Computed values

Task: estimate the r2SCAN result for TlAgSnF$_6$ (thallium silver tin fluoride) (P312).
Answer: zz component of the Tl electric-field-gradient tensor in its principal axis system -0.011 ×10²¹ V/m², thallium electric field gradient (EFG) asymmetry parameter 0.00, zz component of the Ag electric-field-gradient tensor in its principal axis system 4.37 ×10²¹ V/m², silver electric field gradient (EFG) asymmetry parameter 0.00, zz component of the Sn electric-field-gradient tensor in its principal axis system 1.67 ×10²¹ V/m² and tin electric field gradient (EFG) asymmetry parameter 0.00

Task: estimate the r2SCAN shifted to the HSE06 gap result for RbBa$_2$Nb$_3$O$_{10}$ (rubidium barium niobium oxide) (P4/mmm).
Answer: energy at which direct absorption first reaches 1 per micrometre 3.78 eV, calculated absorption onset relative to the band gap 0.98 eV, energy at which direct absorption first reaches 10 per micrometre 4.30 eV, α$_{dir}$(589 nm) 0.00 per μm and ideal solar cell efficiency for a 0.5 μm thick absorber with direct absorption only 0.2 %

Q: What does r2SCAN+rVV10 give for CsZnUS$_3$ (cesium zinc uranium sulfide) (Cmcm)?
A: The total magnetic moment per atom is 0.50 μB/atom.

Q: What does r2SCAN give for ScHfTi (P-6m2)?
A: The electronic density of states at the Fermi level N(E$_F$) is 0.83 per eV per atom.

Q: What does r2SCAN give for the Ti-Mo-Al compound Ti$_3$Mo$_2$Al (P4/mmm)?
A: The stiffness matrix element C$_{11}$ is 233 GPa, the stiffness matrix element C$_{12}$ is 124 GPa, the stiffness matrix element C$_{13}$ is 107 GPa, the stiffness matrix element C$_{33}$ is 225 GPa, the stiffness matrix element C$_{44}$ is 18.3 GPa and the stiffness matrix element C$_{66}$ is 64.1 GPa.

Q: What does HSE06 give for KNa$_3$Al$_4$Si$_4$O$_{16}$ (P6$_3$)?
A: The calculated energy band gap is 6.46 eV.

Task: estimate the r2SCAN + SOC result for the Nb-Pt-Sn compound Nb$_4$Pt$_5$Sn$_5$ (I$\bar{4}$).
Answer: spin-splitting energy ΔE (VB) 14 meV, α (VB spin splitting) 0.12 eV Å, spin-splitting energy ΔE (CB) 6 meV and spin-splitting parameter α of the conduction band 0.11 eV Å

Task: estimate the r2SCAN result for YAuO$_3$ (yttrium gold oxide) (Pbcm).
Answer: E above hull 0.0 meV/atom, cohesion energy 5.29 eV atom⁻¹, mass density 8.29 g cm⁻³ and formation energy per atom including spin-orbit coupling -2.099 eV atom⁻¹

Task: estimate the r2SCAN result for SnGeO4 (Cmmm).
Answer: effective mass of electrons along the crystallographic c axis 0.20 m_e, conduction-band effective mass along a 0.23 m_e and electron effective mass along [010] 0.26 m_e

Task: estimate the r2SCAN result for the Hf-Fe-Ru compound Hf$_3$Fe$_2$Ru (P4/mmm).
Answer: ε″ (interband, 3 eV) 21 and ε″ (interband, 5 eV) 13

Task: estimate the r2SCAN result for Au$_3$Sb$_2$ (gold antimonide) (Ibam).
Answer: intraband plasma frequency 5.83 eV, root mean square (RMS) electron velocity on the Fermi surface 8.39 ×10⁵ m/s, λ × ρ$_0$ 12.8 ×10⁻¹⁶ Ω m², ω$_p$,min 4.76 eV, maximum plasma frequency 6.92 eV and resistivity scaling figure of merit ρλ for the best axis 9.47 ×10⁻¹⁶ Ω m²

Q: What does r2SCAN+rVV10 give for C$_5$H$_{12}$BaCl$_2$O$_{11}$P$_2$ (C2/m)?
A: The energy offset between the first and second valence bands is 0.03 eV.

Q: What does r2SCAN give for RhIrO$_4$ (rhodium iridium oxide) (Cmmm)?
A: The G-modulus is 106 GPa, the Young's modulus E is 283 GPa, the Poisson's coefficient ν is 0.33, the mass density is 9.46 g cm⁻³, the bulk modulus B is 271 GPa and the universal anisotropy factor A$_U$ is 3.0.

Task: estimate the r2SCAN+rVV10 result for Cs$_4$CdP$_2$ (cesium cadmium phosphide) (R$\bar{3}$m).
Answer: E above hull 0.0 meV/atom, cohesion energy 2.12 eV atom⁻¹ and mass density 3.79 g cm⁻³

Task: estimate the r2SCAN result for PuRhGa (P-62m).
Answer: size of the spin moment per plutonium atom with spin-orbit interaction included 4.43 μ_B

Q: What does HSE06 give for MgScGaCl6 (P-31c)?
A: The calculated energy band gap is 3.78 eV.

Q: What does r2SCAN give for the Mg-Mn-Au compound MgMn$_2$Au$_9$ (P4/mmm)?
A: The maximum local spin magnetic moment μ$_{spin}$ within a sphere is 4.40 μ_B.

Q: What does r2SCAN+rVV10 shifted to the HSE06 gap give for Tl$_2$Hg$_2$PdCl$_8$ (thallium mercury palladium chloride) (C2/m)?
A: The energy at which direct absorption first reaches 1 per micrometre is 3.93 eV, the calculated absorption onset relative to the band gap is 1.01 eV, the energy at which direct absorption first reaches 10 per micrometre is 4.38 eV, the α$_{dir}$(589 nm) is 0.00 per μm and the ideal solar cell efficiency for a 0.5 μm thick absorber with direct absorption only is 1.4 %.

Q: What does r2SCAN give for eta-carbide Mo$_4$Co$_2$C?
A: The G-modulus is 135 GPa, the Young's modulus E is 350 GPa, the Poisson's coefficient ν is 0.30, the mass density is 9.60 g cm⁻³, the bulk modulus B is 285 GPa and the universal anisotropy factor A$_U$ is 0.02.

Task: estimate the r2SCAN result for Sc4InC2S (P-6m2).
Answer: CIELAB lightness L* 69, CIELAB a* 0.00, CIELAB b* (+ yellow, − blue) 3 and C* value in CIELAB color space 3

Q: What does r2SCAN give for Ti$_2$CO (I4$_1$/amd)?
A: The intraband plasma frequency is 5.74 eV, the root mean square (RMS) electron velocity on the Fermi surface is 5.80 ×10⁵ m/s, the λ × ρ$_0$ is 8.90 ×10⁻¹⁶ Ω m², the ω$_p$,min is 2.68 eV, the maximum plasma frequency is 6.77 eV and the resistivity scaling figure of merit ρλ for the best axis is 6.44 ×10⁻¹⁶ Ω m².

Q: What does GW (G0W0@r2SCAN) give for Sb2OSeS (C2/m)?
A: The calculated energy band gap is 1.83 eV.

Q: What does r2SCAN give for NdCuW$_2$O$_8$ (neodymium copper tungsten oxide) (P$\bar{1}$)?
A: The K/μ is 2.15, the v$_l$ is 4.53 km/s, the shear wave velocity is 2.43 km/s, the v$_m$ is 2.71 km/s, the Debye characteristic temperature is 338 K and the κ$_{min}$ is 0.92 W m-1 K-1.

Task: estimate the r2SCAN+rVV10 result for Tl2InPuBr8 (P2/m).
Answer: size of the spin moment per plutonium atom with spin-orbit interaction included 4.63 μ_B and net spin moment μ$_S$ from a spin-orbit calculation 4.85 μB per formula unit

Task: estimate the r2SCAN+U result for La$_4$FeGa$_3$O$_{12}$ (lanthanum iron gallium oxide) (P$\bar{1}$).
Answer: distance between the nearest gallium and oxygen atoms 1.97 angstrom, distance between the nearest iron and oxygen atoms 2.00 angstrom and distance between the nearest lanthanum and oxygen atoms 2.39 angstrom

Task: estimate the r2SCAN result for Sc$_6$PdAs$_2$S$_3$ (C2/m).
Answer: mean Bader basin volume V$_{Bader}$ of Sc 10.9 Å³, mean Bader basin volume V$_{Bader}$ of Pd 28.5 Å³, mean Bader basin volume V$_{Bader}$ of As 28.8 Å³ and mean Bader basin volume V$_{Bader}$ of S 25.5 Å³

Task: estimate the r2SCAN+rVV10 result for KHgPS4 (P21/m).
Answer: calculated smallest same-k valence-to-conduction gap with SOC 1.76 eV

Task: estimate the HSE06 result for K$_2$Pb(CO$_3$)$_2$ (R$\bar{3}$m).
Answer: calculated minimum direct band gap 4.81 eV, calculated E$_g$ (with SOC) 4.27 eV and calculated smallest same-k valence-to-conduction gap with SOC 4.51 eV

Task: estimate the r2SCAN result for cesium hexafluorobromate (R$\bar{3}$).
Answer: effective mass of electrons in the (001) plane 7.3 m_e and effective mass of electrons along the crystallographic c axis 6.8 m_e

Q: What does r2SCAN give for the 121Sb Mössbauer effect in Pd$_4$Au$_3$Sb (palladium gold antimonide) (I4/mmm)?
A: The chemical isomer shift of antimony with respect to InSb is 0.79 mm/s, the electric quadrupole interaction parameter eQV_zz for antimony is -2.62 mm/s, the zz component of the Sb electric-field-gradient tensor in its principal axis system is 5.99 ×10²¹ V/m² and the antimony electric field gradient (EFG) asymmetry parameter is 0.00.

Task: estimate the r2SCAN result for MgGa$_2$SnO$_6$ (magnesium gallium tin oxide) (R3).
Answer: valence-band hole effective mass within the ab plane 2.9 m_e and c-axis hole effective mass 2.3 m_e

Task: estimate the r2SCAN result for MgFe$_6$Ge$_6$ (magnesium iron germanide) (P6/mmm).
Answer: Fe 3d orbital occupancy per atom 6.8, normalized first moment of the occupied Fe 3d projected density of states about E$_F$ -2.95 eV, Ge 4s orbital occupancy per atom 1.5, normalized first moment of the occupied Ge 4s projected density of states about E$_F$ -9.36 eV, Ge 4p orbital occupancy per atom 3.1 and normalized first moment of the occupied Ge 4p projected density of states about E$_F$ -4.19 eV